monoclinic ScAl3N4(010) [wurtzite (11-20)]/orthorhombic CsS(011) interface / r²SCAN+rVV10 with HSE06 band edges / valence offset (film less substrate) -1.33 eV / conduction offset (film less substrate) 1.01 eV
cubic CdS(110)/cubic KMgF3(100) interface / r²SCAN+rVV10 with HSE06 band edges / valence offset (film less substrate) 3.41 eV / conduction offset (film less substrate) -4.28 eV
rhombohedral AgInO2(01-12)/hexagonal CdS(10-10) interface / r²SCAN+rVV10 with HSE06 band edges / valence offset (film less substrate) -0.16 eV / conduction offset (film less substrate) -0.74 eV
rhombohedral LiTaO3(11-20)/rhombohedral LiNbO3(11-20) interface / r²SCAN+rVV10 with HSE06 band edges / valence offset (film less substrate) 0.08 eV / conduction offset (film less substrate) 0.28 eV